First-principles data

| Crystal | Space group | Case | experimental value | Method | Remark | Result |
|---|---|---|---|---|---|---|
| SnWO5 | Cc | at 4 GPa | - | DFT-r2SCAN | - | longest Sn bond length in the first coordination shell 2.215 angstrom; volume change -3.185 % |
| Ta2W3 | C2/m | - | - | DFT-PBEsol | - | V/N 16 Å^3/atom |
| TaNb2VO10 | Pm | at 6 GPa | - | DFT-r2SCAN | - | a-axis length 3.730 angstrom; unit-cell edge length b 3.635 angstrom; cell length c 12.56 angstrom; density ρ 5.680 g/cm^3; ⟨d_NN⟩ 1.859 angstrom; minimum first-shell distance around Ta 1.885 angstrom |
| silver orthothioarsenite | R3c | - | a = 10.816, c = 8.695 Å (proustite, 299 K, X-ray diffraction), density 5.49 g/cm³ (trigonal) | DFT-r2SCAN | - | a-axis length 10.71 angstrom; cell length c 9.152 angstrom; density ρ 5.416 g/cm^3; ⟨d_NN⟩ 2.349 angstrom; minimum first-shell distance around Ag 2.434 angstrom; longest Ag bond length in the first coordination shell 2.442 angstrom |
| Au4MnO4 | I-42m | - | - | DFT-PBE | - | a-axis length 8.352 angstrom; cell length c 4.219 angstrom; density ρ 10.23 g/cm^3; ⟨d_NN⟩ 1.982 angstrom; minimum first-shell distance around O 1.669 angstrom; longest O bond length in the first coordination shell 1.669 angstrom |
| dibismuth tritelluride | - | ultrathin sheet | - | DFT-PBEsol | - | CBM depth below vacuum 4.4 eV |
| CuIn | P4/mmm | started as Cmmm | - | PBE+D2 | doubtful | average Fermi velocity 11.88 10⁵ m/s |
| gallium monoselenide | - | ultrathin sheet, on the lattice of GaTe | - | DFT-PBE | - | directionally averaged hole effective mass (harmonic mean) 1.055 m_e |
| PbMgFeH6 | F-43m | at 4 GPa | - | DFT-PBEsol | doubtful | directionally averaged hole effective mass (harmonic mean) 2.310 m_e |
| ordered InAs0.5Sb0.5 | P3m1 | at 1.5 GPa | - | DFT-r2SCAN | - | V/N 31 Å^3/atom |
| Sc4CdPb | P-6m2 | +1% uniaxial strain along [1-100] | - | DFT (LDA) | - | mean density of states in a window of roughly ±0.2 eV centred on E_F 1.413 states/eV per atom |
| Co9Ag2Cu | Pm | - | - | PET-OMat-S (machine-learned potential) | - | arithmetic mean of the Voigt and Reuss shear moduli 54.05 GPa; Young's modulus E in the Hill approximation 145.6 GPa |
| beta′-AgZn | Pm-3m | - | - | DFT-PBE | - | bulk modulus 93 GPa |
| Co2PdNi | Pmmm | - | - | DFT-PBE | - | mean density of states in a window of roughly ±0.2 eV centred on E_F 1.220 states/eV per atom; average Fermi velocity 2.620 10⁵ m/s; spin polarization ratio near the Fermi energy -77.07 %; highest spin moment of any atom 1.838 Bohr magnetons; free-carrier plasma energy averaged over all directions 6.061 eV; bulk resistivity × MFP, directional mean 6.936 10⁻¹⁶ Ω m² |
| KBa2Bi3O9 | P-3m1 | - | - | DFT-PBEsol | - | density ρ 7.541 g/cm^3; ⟨d_NN⟩ 2.306 angstrom; a-axis length 6.082 angstrom; cell length c 7.455 angstrom; ⟨d_NN⟩ (Bi site, 6-fold coordination) 2.153 angstrom |
| Cu2NiAg | F-43m | - | - | DFT-PBE | - | formation energy from the elements 0.2 eV/atom |
| Ba2ZrTiO6 | P4/mmm | +2% biaxial strain in the (001) plane | - | DFT-PBE | - | a-axis length 5.939 angstrom; cell length c 4.105 angstrom; density ρ 5.846 g/cm^3; ⟨d_NN⟩ 2.222 angstrom; minimum first-shell distance around Ba 2.937 angstrom; longest Ba bond length in the first coordination shell 2.970 angstrom |
| Ta3Al5 | Pmmm | - | - | PW91 | - | mean density of states in a window of roughly ±0.2 eV centred on E_F 0.508 states/eV per atom |
| Mg2Zn2S3Se | Amm2 | -2% biaxial strain in the (100) plane | - | PET-OMat-S+D3(BJ) (machine-learned potential) | - | energy relative to the unstrained structure 6.089 meV/atom; ⟨σ_∥⟩ (tension positive) -2.247 GPa |
| ordered Hf0.5Zr0.5S2 | P-4m2 | - | - | DFT-PBEsol | - | density ρ 5.546 g/cm^3; ⟨d_NN⟩ 2.526 angstrom; a-axis length 4.349 angstrom; cell length c 6.298 angstrom; ⟨d_NN⟩ (Zr site, 8-fold coordination) 2.699 angstrom |
| SnGe4SiN8 | C2/m | - | - | rev-vdW-DF2 | - | formation energy from the elements -0.1 eV/atom |
| HfNbN2 | P4/mmm | - | - | DFT (LDA) | - | mean density of states in a window of roughly ±0.2 eV centred on E_F 0.456 states/eV per atom; average Fermi velocity 7.963 10⁵ m/s |
| ordered NiGe0.5Si0.5 | P21/c | - | - | MACE-MPA-0 (machine-learned potential) | - | bulk modulus 148 GPa |
| Ba2TiSnO6 | P4/mmm | -2.4% biaxial strain in the (100) plane, other dimensions held | - | DFT-PBE | - | ⟨d_NN⟩ 2.152 angstrom; minimum first-shell distance around Ba 2.796 angstrom; longest Ba bond length in the first coordination shell 2.911 angstrom |